First-principles data

Al(acac) adsorbed on Al/Co-terminated CoAl(110), acac: acetylacetonate by rev-vdW-DF2 -> smallest bond length between Al of the adsorbate and Co of the surface 2.34 angstrom, shortest bond from adsorbate Al to surface Al 2.80 angstrom, largest C-C bond length inside the adsorbate 1.49 angstrom, aluminum–oxygen bond length in the adsorbate 1.84 angstrom, carbon–oxygen bond length in the adsorbate 1.30 angstrom
Al(CH3)3 adsorbed on the bare Co(0001) surface, coverage 1.19 per nm², reacted: split into AlCH3 (on Co) and 2 × CH3 (on Co), 2 Al-C bonds opened by vdW-DF2 -> shortest Al_ads–Co_surf bond distance 2.44 angstrom